Computed values

DFT (PBEsol) gives a neutral U interstitial in UAl3 (Pm-3m) (32-atom cell, U-rich) a formation energy E_f of 0.45 eV. DFT (PBEsol) predicts that Cs2KRbSe6 (Cm) has a formation energy per atom of -0.81 eV per atom.